Computed values

crystal; symmetry; system; theory; remark; result
hydroxyl-terminated monoclinic ZrO2(-111) with 4.5 bridging OH/nm², loaded with 4.5 HCl/nm²; -; 1.33 nm² slab cell; r²SCAN+rVV10; a rebuilt layer, which a real surface needn't reach; "Q_Bader (mean, before modification) of surface O that ends up bonded to 1 added H -1.28 e; mean net atomic charge (Bader) after modification, surface O with 1 added H neighbors -1.29 e; avg. O-Zr back bond length, surface before modification, intact bonds, surface O with 1 added H 2.139 Å; mean d(O–Zr) of intact back bonds, post-modification, surface O with 1 added H 2.275 Å"
low-density amorphous structure of InGaZnO4 at 4.75 grams per cubic centimetre; -; "Ga atom (neighbours O at 1.82, 1.82 and 1.88 Å; nearest metal In at 3.14 Å; 1.74 Å from the defect) with the most spin in its sphere at an O vacancy (charge +1; the missing O was bonded to 2 In and 1 Ga; nearest metals Ga at 1.7 Å, In at 2.3 Å, In at 2.3 Å, Ga at 3.3 Å and Zn at 3.3 Å)"; HSE06 on r²SCAN geometries; "a learned potential made the glass; this form is never the stable one in HSE06"; "s-orbital spin population in the atom's PAW sphere 0.105 electrons; spin-up minus spin-down p occupancy of the atom's PAW sphere 0.087 electrons; d component of the site-projected spin magnetisation (PAW sphere) 0.008 electrons"
adlayer of tmeda on Ni/Si-terminated NiSi(010) (axes b < a < c); -; 1.16 nm² cell, tmeda: tetramethylethylenediamine; rev-vdW-DF2; "not checked against measurements; a wider cell binds a lone adsorbate more strongly"; mean energy of adsorption per adsorbed species at 0.9 nm⁻² (more negative = stronger binding, zero = unbound) -1.53 eV
CaNiGeH; P4/nmm; r2SCAN structure; LAK; -; average Fermi velocity 5.85 ×10⁵ m/s
[Ru(H2O)6]³⁺(aq) + C6H4N3⁻(aq) ⇌ [Ru(C6H5N3)(OH)(H2O)4]²⁺(aq) + H2O; -; ligand, in any protonation state: benzotriazole; PBE0-D3(BJ)/SMD//B3LYP-D4 with no outer waters; "the same calculation in ωB97M-V/SMD missed its lab check; the method's mean absolute error on like measurements is 8.8 log units"; base-10 logarithm of the binding constant K at 25 °C 28.1
SiO2(0001) (α-quartz) with a surface hydroxyl density of 9.7 nm⁻² in the form of geminal silanols; -; etch step (*O)2SiF2 + HCl(g) → (*O)SiClF2 + *OH (HCl breaking the Si-O back bond), 1.44 nm² slab cell; ωB97M-V//r²SCAN+rVV10; "r2SCAN+rVV10 missed its lab check on barriers; a higher saddle may lie on the way; the saddle covers only a later part of the step; the saddle covers only part of the step"; barrier height for the reverse reaction 0.49 eV
the gas-phase dissociative electron attachment e⁻ + Cu(vtms) → Cu⁻ + SiMe3(vinyl); -; vtms: vinyltrimethylsilane; ωB97M-V//ωB97X-D3(BJ); not checked against measurements; thermodynamic threshold (T = 0 K) -0.72 eV
vitreous Ga2O3; -; one He atom, diffusion bottleneck of a single cell, in an Ga4O4 ring, centered 1.83 Å from the closest atom of the guest-free glass, closest contact d(He–O) = 2.00 Å; rev-vdW-DF2 on r²SCAN+rVV10 geometries; "not checked against measurements; a learned potential made the glass"; "energy barrier for permeation from the gas phase to the highest saddle point on the most favourable path through the glass 1.46 eV; bottleneck energy of the easiest diffusion path through the glass, relative to the most stable site 1.21 eV"
4H-silicon carbide; -; Ca(Si), Si(k) site, total magnetization 1 μ_B (q = -1) and 0 μ_B (q = -2); r2SCAN; such barriers missed their lab check, and real ones can be far lower; "classical electron capture barrier at charge -1 from the configuration coordinate diagram 0.53 eV; Marcus electron-capture barrier, q = -1 0.81 eV; Marcus activation energy for hole capture by the defect in charge state -2 0.70 eV"
isolated Li⁰–Mg⁰ atom pair; -; state: lowest found, energy reference: free atoms; scalar-relativistic CCSD(T); not checked against measurements; "interaction energy at a separation of 0.25 Å 587.4 eV; interaction energy at a separation of 0.3 Å 413.3 eV; interaction energy at a separation of 0.35 Å 309.4 eV; interaction energy at a separation of 0.4 Å 239.7 eV; interaction energy at a separation of 0.45 Å 185.9 eV; interaction energy at a separation of 0.5 Å 143.5 eV"
gaseous Rh(NH3); -; name: amminerhodium; CCSD(T)//ωB97X-D3(BJ); "not checked against measurements; spin-contaminated; more diffuse functions might bind the anion more; the ion is at best metastable; a dipole-bound anion wouldn't show in this basis"; adiabatic EA 0.36 eV
pristine Pt(111); -; "reaction Mo(NMe2)4 → C8H23MoN4* + H* (by C-H scission; Mo(NMe2)4 = tetrakis(dimethylamido)molybdenum), in-plane cell area 1.07 nm²"; r²SCAN+rVV10; "this method missed its lab check on barriers; its electronic state is in doubt"; transition-state energy referenced to the reactants at infinite separation -3.46 eV